DFT results

PBEsol run on Na2LiIrCl6 (R3), neutral Ir vacancy, 40-atom cell, from the pure elements finished: formation energy = 3.1 eV
r2SCAN run on Ga6NSbP2As2 (Pm) (remark: doubtful: the cell and its end members may not have kept one structure) finished: energy of mixing from Ga6NP3As2 and Ga6NSb3As2 in the Pm structure = 22.93 meV/atom
r2SCAN+D3(BJ) run on kesterite-type ZnCu2GeTe4, substitutional tantalum on the copper site (site 2 of 2), 1/8 substitution (remark: doubtful: the cell isn't fully relaxed) finished: substitution energy = 2.1 eV
r2SCAN run on trigonal Mo4W2Nb3 (10-10) (P-3m1), film 3.9 angstroms in thickness (remark: doubtful) finished: density of states within about 0.2 eV of the Fermi level = 0.865 states/eV per atom
BEEF-vdW run on A15 V3Pd (Pm-3n), Ca substituting for V, 1 in 24 (remark: doubtful: it includes the strain energy of another functional's geometry) finished: substitution energy = 2.3 eV
PBEsol run on Zr2AuZn (I4/mmm), Mg substituting for Zn, 1 in 8 finished: substitution energy = 0.6 eV
HSE06 run on rhombohedral YLaS2 (11-20) (R-3m), film 7.9 angstroms in thickness finished: density of states within about 0.2 eV of the Fermi level = 0.442 states/eV per atom
vdW-DF2 run on orthorhombic Zr3GeO (110) (Cmcm), film 13.4 angstroms in thickness finished: density of states within about 0.2 eV of the Fermi level = 0.691 states/eV per atom
PET-OMat-S (machine-learned potential) run on rhombohedral Cd5MgSe6 (R3), substitutional sulfur on the selenium site (site 2 of 4), 1/12 substitution finished: substitution energy = 0.0 eV
r2SCAN run on Ir3Co (P-6m2) finished: density of states within about 0.4 eV of the Fermi level = 0.969 states/eV per atom, spin polarisation near the Fermi level = 1.93 %, largest spin moment on one atom = 2.099 μB
HSE06 run on monoclinic CrMo2Nb3N6 (C2/m) (remark: not the ground state; doubtful) finished: formation energy = -0.6 eV/atom
optPBE-vdW run on Pd7Cu4In (P-1) finished: density of states within about 0.4 eV of the Fermi level = 0.585 states/eV per atom